{"formula": "tetragonal CuO", "sg": "P4_2/mmc", "xc": "revPBE+D3(BJ)", "average DOS within approximately ±0.2 eV of the Fermi level [states/eV per atom]": 0.566, "average band velocity magnitude at E_F [10⁵ m/s]": 2.904}
{"formula": "fcc La", "sg": "Fm-3m", "case": "(001) surface, 15.3 Å film", "xc": "PBE", "average DOS within approximately ±0.2 eV of the Fermi level [states/eV per atom]": 1.573}
{"formula": "Co", "case": "(001) slab, approx. thickness 14 Å, Fe instead of the outermost Co", "xc": "PBEsol", "average DOS within approximately ±0.2 eV of the Fermi level [states/eV per atom]": 1.159, "spin polarization near the Fermi level [%]": -67.54, "highest spin moment of any atom [μ_B]": 2.680}
{"formula": "FeMn", "sg": "P4/mmm", "case": "(101) surface, 7.9 Å film", "xc": "PBEsol", "remark": "doubtful", "average DOS within approximately ±0.2 eV of the Fermi level [states/eV per atom]": 1.401}
{"formula": "rhombohedral WMo6", "sg": "R-3", "case": "(11-20) surface, 17.6 Å thick layer", "xc": "r²SCAN", "average DOS within approximately ±0.2 eV of the Fermi level [states/eV per atom]": 0.618}
{"formula": "TiPtSe2Te2", "sg": "Pm", "case": "sheet, 2 layers", "xc": "LDA", "average DOS within approximately ±0.2 eV of the Fermi level [states/eV per atom]": 0.280}
{"formula": "orthorhombic VMnB2", "sg": "Amm2", "xc": "PBEsol", "average DOS within approximately ±0.2 eV of the Fermi level [states/eV per atom]": 0.693, "average band velocity magnitude at E_F [10⁵ m/s]": 2.681, "spin polarization near the Fermi level [%]": 34.52, "G_H [GPa]": 199.9, "polycrystalline Young's modulus (Hill) [GPa]": 483.6, "highest spin moment of any atom [μ_B]": 1.267}
{"formula": "cubic NiSi2", "sg": "Fm-3m", "case": "(111) surface, 18.7 Å thick layer", "xc": "LDA", "average DOS within approximately ±0.2 eV of the Fermi level [states/eV per atom]": 0.308}
{"formula": "monoclinic FeTaSe4", "sg": "Cm", "case": "two-dimensional structure, 4-layer slab", "xc": "LDA", "remark": "doubtful", "average DOS within approximately ±0.2 eV of the Fermi level [states/eV per atom]": 0.328}
{"formula": "monoclinic Ag2CuSn", "sg": "P2_1/m", "case": "(010) surface, 6.9 Å thick layer", "xc": "PBEsol", "remark": "doubtful", "average DOS within approximately ±0.2 eV of the Fermi level [states/eV per atom]": 0.331}
{"formula": "orthorhombic MoGeO4", "sg": "Cmmm", "case": "(010) surface, 10.1 Å thick layer", "xc": "AM05", "remark": "not the ground state", "average DOS within approximately ±0.2 eV of the Fermi level [states/eV per atom]": 0.501, "spin polarization near the Fermi level [%]": 17.24, "highest spin moment of any atom [μ_B]": 0.931}
{"formula": "tetragonal Zr2N", "sg": "P4_2/mnm", "case": "(001) surface, 6.6 Å thick layer", "xc": "PBEsol", "average DOS within approximately ±0.2 eV of the Fermi level [states/eV per atom]": 0.940}
{"formula": "rhombohedral NiAgAl2", "sg": "R-3m", "xc": "PBEsol", "average DOS within approximately ±0.2 eV of the Fermi level [states/eV per atom]": 0.372, "average band velocity magnitude at E_F [10⁵ m/s]": 7.243}
{"formula": "orthorhombic WMo2", "sg": "Fmmm", "case": "(100) surface, 4.7 Å thick layer", "xc": "WC", "average DOS within approximately ±0.2 eV of the Fermi level [states/eV per atom]": 1.471}
{"formula": "trigonal Ti3NbAl2C2", "sg": "P3m1", "case": "(11-20) surface, 7.7 Å thick layer", "xc": "PBEsol", "average DOS within approximately ±0.2 eV of the Fermi level [states/eV per atom]": 0.679}
{"formula": "FeSi", "case": "(10-10) slab, ca. 7 Å thick", "xc": "vdW-DF-cx", "average DOS within approximately ±0.2 eV of the Fermi level [states/eV per atom]": 0.954, "spin polarization near the Fermi level [%]": -4.38, "highest spin moment of any atom [μ_B]": 0.860}
{"formula": "orthorhombic Sc2Pt3Si2", "sg": "Pbam", "case": "(010) surface, 13.0 Å thick layer", "xc": "PBEsol", "average DOS within approximately ±0.2 eV of the Fermi level [states/eV per atom]": 0.391}
{"formula": "Fe3Co", "sg": "Immm", "case": "(010) surface, 7.9 Å film", "xc": "PBEsol", "average DOS within approximately ±0.2 eV of the Fermi level [states/eV per atom]": 0.727, "spin polarization near the Fermi level [%]": -37.02, "highest spin moment of any atom [μ_B]": 2.673}
{"formula": "orthorhombic Ti2HfCN2", "sg": "Immm", "xc": "PBE", "average DOS within approximately ±0.2 eV of the Fermi level [states/eV per atom]": 0.336}
{"formula": "orthorhombic HfTaSi", "sg": "Pnma", "case": "(010) surface, 7.2 Å thick layer", "xc": "PBEsol", "average DOS within approximately ±0.2 eV of the Fermi level [states/eV per atom]": 0.786}
{"formula": "delta′-Ti2N", "case": "(110) surface, 7.3 Å thick layer", "xc": "PBEsol", "average DOS within approximately ±0.2 eV of the Fermi level [states/eV per atom]": 0.893}
{"formula": "orthorhombic CoNi2Si6", "sg": "Immm", "case": "(100) surface, 3.8 Å thick layer", "xc": "PBEsol", "remark": "doubtful", "average DOS within approximately ±0.2 eV of the Fermi level [states/eV per atom]": 0.326}
{"formula": "tetragonal IrV", "xc": "vdW-DF-cx", "average DOS within approximately ±0.2 eV of the Fermi level [states/eV per atom]": 1.057, "average band velocity magnitude at E_F [10⁵ m/s]": 4.577}
{"formula": "cubic Fe", "sg": "Fm-3m", "case": "(001) surface, 6.8 Å thick layer", "xc": "PBE", "remark": "doubtful", "average DOS within approximately ±0.2 eV of the Fermi level [states/eV per atom]": 2.082}
{"formula": "ZrTiGe2", "sg": "R-3m", "case": "(11-20) surface, 3.8 Å film", "xc": "revPBE", "average DOS within approximately ±0.2 eV of the Fermi level [states/eV per atom]": 0.898}
{"formula": "beta-Sn", "sg": "I4_1/amd", "xc": "LDA", "average DOS within approximately ±0.2 eV of the Fermi level [states/eV per atom]": 0.506, "average band velocity magnitude at E_F [10⁵ m/s]": 12.28}
{"formula": "Ru", "case": "(0001) slab, approx. thickness 13 Å, Pd instead of the outermost Ru", "xc": "r²SCAN", "average DOS within approximately ±0.2 eV of the Fermi level [states/eV per atom]": 1.007}
{"formula": "Sr2MnO4", "case": "(001) slab, approx. thickness 12 Å, Ba instead of the outermost Sr", "xc": "PBE", "remark": "doubtful", "average DOS within approximately ±0.2 eV of the Fermi level [states/eV per atom]": 0.079, "spin polarization near the Fermi level [%]": 99.93}
{"formula": "tetragonal ScNbGa2", "sg": "P4/mmm", "case": "(110) surface, 8.2 Å thick layer", "xc": "PBE", "average DOS within approximately ±0.2 eV of the Fermi level [states/eV per atom]": 0.766}
{"formula": "AuAg", "sg": "P-6m2", "case": "(11-20) surface, 5.8 Å film", "xc": "PBEsol+D3(BJ)", "average DOS within approximately ±0.2 eV of the Fermi level [states/eV per atom]": 0.371}
{"formula": "MoAlB MAB phase", "case": "(001) surface, 6.2 Å thick layer", "xc": "WC", "average DOS within approximately ±0.2 eV of the Fermi level [states/eV per atom]": 0.681}
{"formula": "monoclinic NbSnS2Se2", "sg": "Cm", "xc": "rev-vdW-DF2", "average DOS within approximately ±0.2 eV of the Fermi level [states/eV per atom]": 0.393}